Simulation summary

DFT-HSE06 gives a (101)-oriented tetragonal Sc₃Pt₂In surface [P4/mmm, no. 123] (6.3 Å slab) a work function of 3.88 eV.